At the RPA+ on r2SCAN's orbitals level, interstitial Zn (Zn(i)) diffusion in GaSb (charge state 0) (remark: At the lowest form or the saddle a carrier is only weakly bound, and spreads over much of the supercell; r2SCAN's gap at that k-point is only 0.46 eV in one structure, and the RPA is unsure at small gaps; r2SCAN's own value at that k-point differs by 0.43 eV from that with the cell's usual sampling, so the defect's levels disperse or its state differs) shows a migration barrier in all three dimensions of 1.44 eV. According to r²SCAN, a (100)-oriented surface of AlAg3Ca3 in C2/m, No. 12 (CaAl termination above Ag) has a vacuum work function of 3.12 eV. At the r2SCAN+U level, a (110)-oriented surface of NiLaB3O7 in Cmme, No. 67 (a half-occupied layer of BO termination above O) shows a specific surface energy of 1.50 J/m². According to r2SCAN+rVV10 with HSE06 band edges, a Mg dopant on a Na site in PbNa2I4 in Cmmm, No. 65 (optimal growth conditions for forming the defect) (remark: further charges may be stable) has a formation energy at the VBM for charge state +1 of -1.30 eV. At the r2SCAN with HSE06 band edges level, a Be dopant on a B site in Ba3Si2B6O16 in P-1, No. 2 (2i, frac. coords. 0.32 0.76 0.3, growth conditions minimizing the defect's E_form) shows a formation energy with the Fermi level at midgap of -0.88 eV. According to r²SCAN, a (100)-oriented surface of ScInP2O8 in I-4m2, No. 119 (2 O termination above ScInP2O4) has a shift of the outer O atoms toward the vacuum, relative to the slab midplane of -0.01 Å. At the HSE06 level, O on N's site next to O on N's site in wurtzite GaN in P63mc shows a transition level ε(2+/0) measured from the VBM of 3.11 eV and a transition level ε(2+/0) measured down from the CBM of 0.09 eV. According to r2SCAN+rVV10, TeSO5 in P-1, No. 2 has a χ (monolayer) of 4.35 eV, a single-layer thickness (outermost atoms, center to center) of 7.01 Å, an interlayer distance in the bulk crystal of 7.50 Å and a shortest interlayer contact of 2.55 Å.